crystal, space group, case, method, result, measured
AlF6Sr, #225, -, PET-MAD-S 1.6 (machine-learned potential), lowest zone-centre optic mode frequency (negative when imaginary) -66.05 1/cm, -
ordered Cd0.5Zn0.5Se, #26, -, DFT-PBEsol, lowest zone-centre optic mode frequency (negative when imaginary) 35.71 1/cm, -
AgPd2Zn, #225, at a pressure of 16 GPa, DFT-r2SCAN, lowest zone-centre optic mode frequency (negative when imaginary) 175.5 1/cm, -
aluminum arsenide (AlAs), -, ε_biax = +1.5% in the (001) plane, DFT-PBEsol, lowest zone-centre optic mode frequency (negative when imaginary) 345.2 1/cm; average lattice thermal conductivity at 300 K 71.14 W/m-K; basal-plane (⊥ c) lattice thermal conductivity at T = 300 K 72.37 W/m-K; phonon thermal conductivity along the c-axis at 300 K 68.67 W/m-K; Tr(κ_L)/3 at 300 K with zero isotopic mass variance 71.14 W/m-K, "unstrained AlAs (sphalerite, F-43m): thermal conductivity 84 W/(m K) (300 K); unstrained AlAs (zincblende, F-43m): thermal conductivity 0.91 W/(cm K) (300 K)"
Br2ISc, #12, in the unit cell of TlBr2I, rev-vdW-DF2, lowest zone-centre optic mode frequency (negative when imaginary) -160.7 1/cm, -
lead hafnate (PbHfO3), #160, -, DFT-r2SCAN, "lowest zone-centre optic mode frequency (negative when imaginary) 77.00 1/cm; relative permittivity ε_r (electronic contribution, averaged over directions) 5.316; orientationally averaged refractive index in the long-wavelength limit 2.306; birefringence n_∥ − n_⊥ relative to the optic axis -0.037", -
S3SnZn, #148, -, MACE-MPA-0+D3(BJ) (machine-learned potential), lowest zone-centre optic mode frequency (negative when imaginary) 58.68 1/cm, -
rutile tin dioxide, -, "(100) plane strained biaxially by -3.6%, remaining dimensions unchanged", DFT-r2SCAN, lowest zone-centre optic mode frequency (negative when imaginary) 120.5 1/cm, -
BaLaPd2Sb2, #164, -, DFT-PBEsol, lowest zone-centre optic mode frequency (negative when imaginary) 34.24 1/cm, -
ordered In0.6Ga0.4As0.8P0.2, #160, -, DFT-r2SCAN, lowest zone-centre optic mode frequency (negative when imaginary) 35.57 1/cm; average lattice thermal conductivity at 300 K 18.04 W/m-K; basal-plane (⊥ c) lattice thermal conductivity at T = 300 K 19.61 W/m-K; Tr(κ_L)/3 at 300 K with zero isotopic mass variance 18.16 W/m-K, -
ordered LiCl0.5Br0.5, #115, at a pressure of 1 GPa, DFT-PBEsol, "lowest zone-centre optic mode frequency (negative when imaginary) 79.75 1/cm; relative permittivity ε_r (electronic contribution, averaged over directions) 2.751; orientationally averaged refractive index in the long-wavelength limit 1.659; birefringence n_∥ − n_⊥ relative to the optic axis -0.002", -
D019 Ir3Mo, -, -, HISS, lowest zone-centre optic mode frequency (negative when imaginary) 108.5 1/cm, -
Sc2RuAl, P4/mmm, at 1.5 GPa, AM05, lowest zone-centre optic mode frequency (negative when imaginary) 164.3 1/cm, -
ordered Cs0.5RbK0.5S, #115, "under uniaxial strain of +3.6% in the [100] direction, other dimensions fixed", DFT-r2SCAN, "lowest zone-centre optic mode frequency (negative when imaginary) 42.90 1/cm; relative permittivity ε_r (electronic contribution, averaged over directions) 3.030; orientationally averaged refractive index in the long-wavelength limit 1.741", -
Mg2HfZn3, P4/mmm, -, PET-OMAD-S (machine-learned potential), lowest zone-centre optic mode frequency (negative when imaginary) 85.78 1/cm, -
Mg3Pd6Ag2Au, C2/m, -, DFT-PBEsol, lowest zone-centre optic mode frequency (negative when imaginary) 56.65 1/cm, -